Simulation summary

body-centered cubic Mo, Si at a substitutional site (Si_Mo), 1/32 substitution; PET-MAD-S 1.6 (machine-learned potential); substitution energy: -0.57 eV
ordered SrAg₂Sn₀.₅Ge₁.₅ (C222), Pd at the Ag position (Pd_Ag) (site 1 of 3), 1/12 substitution; r2SCAN; substitution energy: -0.88 eV
Mn2 Ni4 Zn3 (C2/m); HSEsol; theoretical band gap: 0.00 eV
Pb2 S3 Sn1, (100) slab, thickness ≈ 8 Å, indexed as {110} in the underlying cubic cell, Hg substituted for the outermost Pb; LDA+U; ionization potential: 5.31 eV
S8 Sn3 Ti1 (R3̄m), P at the S position (P_S) (next to 2 Sn and 1 Ti), 1/16 substitution; r2SCAN; lattice constant a: 7.409 Å; lattice constant c: 17.66 Å; mean distance from the doped site to its 3 nearest neighbours: 2.586 Å; change in volume per atom: 1.674 %
Mo1 Nb2 Zn1 (P4/mmm), (110) surface plane, film thickness 11.5 Å; rev-vdW-DF2; density of states within about 0.2 eV of the Fermi level: 0.771 states/eV per atom
CaMgAuIn (C2/m), (110) surface, 8.2 Å film; r2SCAN; surface energy: 0.97 J/m2
CaMgAg5 (I-4m2); r2SCAN; lattice constant a: 7.161 Å; lattice constant c: 5.399 Å; density: 7.243 g/cm³; mean distance to the nearest neighbour: 2.809 Å; mean distance from Ag to its 10 nearest neighbours: 2.939 Å
ordered GaP₀.₄Sb₀.₆ (Imm2), (100) surface plane, film thickness 8.3 Å; r²SCAN+D3(BJ)-ATM; electron affinity: 3.97 eV
Al4 Pd5 Ta1 (P4/mmm), (110) surface plane, film thickness 4.2 Å; PBEsol; surface energy: 1.66 J/m2
chalcopyrite ZnSnAs₂, Be at the Zn position (Be_Zn), 1/8 substitution; r2SCAN; substitution energy: 0.15 eV
TiPt5P (P4/mmm); r2SCAN; lattice constant a: 3.936 Å; lattice constant c: 6.880 Å; density: 16.42 g/cm³; mean distance to the nearest neighbour: 2.548 Å; mean distance from Ti to its 12 nearest neighbours: 2.787 Å
Cl4 Fr1 K3 (Cmmm), Ra at the K position (Ra_K) (site 1 of 2), 1/12 substitution; r2SCAN; lattice constant a: 9.466 Å; lattice constant b: 13.27 Å; lattice constant c: 4.634 Å; mean distance from the doped site to its 6 nearest neighbours: 3.150 Å; change in volume per atom: 4.048 %
Pd1 Tl1 Yb1 (P31m), Ga at the Tl position (Ga_Tl), 1/9 substitution; HISS; density of states within about 0.4 eV of the Fermi level: 0.374 states/eV per atom
Ag4 Au1 In1 (Cmmm), (100) surface plane, film thickness 8.2 Å; HSE06 (remark: doubtful: it includes the strain energy of another functional's geometry); surface energy: 0.86 J/m2
H1 La1 O1 (F4̄3m), (110) surface plane, film thickness 9.9 Å; LDA; ionization potential: 4.55 eV